According to r2SCAN with spin–orbit coupling, electrons in ZnGa2Te4 [P-42m] (remark: The undoped crystal's own electrons and holes change the coefficient by 10 μV/K or more up to 10¹⁸ per cm³ at 900 K, and the second set's often at heavier doping and lower temperature too. Those values hang on the gap, and on giving electrons and holes the same relaxation time. r2SCAN usually makes a gap too narrow. HSE06 gives these bands a gap of 1.08 eV) has a highest power factor over relaxation time (with a coefficient of at least 100 microvolt per K, 300 K) of 6.6 ×10¹⁰ W/(m K² s).
According to HSE06 with spin–orbit coupling, free holes in dipotassium tungstate (K2WO4) [No. 12] has a highest power factor over relaxation time (300 K) of 5.4 ×10¹⁰ W/(m K² s), a highest power factor over relaxation time (600 K) of 8.1 ×10¹⁰ W/(m K² s) and a highest power factor over relaxation time (900 K) of 9.3 ×10¹⁰ W/(m K² s).
According to r2SCAN with spin–orbit coupling, conduction electrons in CdBe2Se3 [No. 43] has a highest power factor over relaxation time (300 K) of 5.5 ×10¹⁰ W/(m K² s), a highest power factor over relaxation time (600 K) of 16 ×10¹⁰ W/(m K² s) and a highest power factor over relaxation time (900 K) of 29 ×10¹⁰ W/(m K² s).
According to HSE06 with spin–orbit coupling, electrons in BaBiO2(NO3) [Cm] has a highest power factor over relaxation time (300 K) of 6.3 ×10¹⁰ W/(m K² s), a highest power factor over relaxation time (600 K) of 8.4 ×10¹⁰ W/(m K² s) and a highest power factor over relaxation time (900 K) of 7.6 ×10¹⁰ W/(m K² s).
According to r2SCAN with spin–orbit coupling, free holes in magnesium chromate (MgCrO4) [No. 63] has a highest power factor over relaxation time (300 K) of 11 ×10¹⁰ W/(m K² s), a highest power factor over relaxation time (600 K) of 31 ×10¹⁰ W/(m K² s) and a highest power factor over relaxation time (900 K) of 41 ×10¹⁰ W/(m K² s).
At the HSE06 with spin–orbit coupling level, conduction electrons in Sb2TeSe2 [No. 160] shows a highest power factor over relaxation time (300 K) of 6.3 ×10¹⁰ W/(m K² s), a highest power factor over relaxation time (600 K) of 28 ×10¹⁰ W/(m K² s) and a highest power factor over relaxation time (900 K) of 59 ×10¹⁰ W/(m K² s).
At the HSE06 with spin–orbit coupling level, conduction electrons in antifluorite sodium sulphide shows a highest power factor over relaxation time (300 K) of 2.3 ×10¹⁰ W/(m K² s), a highest power factor over relaxation time (600 K) of 6.3 ×10¹⁰ W/(m K² s) and a highest power factor over relaxation time (900 K) of 11 ×10¹⁰ W/(m K² s).
At the r2SCAN with spin–orbit coupling level, free holes in neodymium dioxymonocyanamide (Nd2O2(CN2)) [No. 164] shows a highest power factor over relaxation time (300 K) of 21 ×10¹⁰ W/(m K² s), a highest power factor over relaxation time (600 K) of 46 ×10¹⁰ W/(m K² s) and a highest power factor over relaxation time (900 K) of 56 ×10¹⁰ W/(m K² s).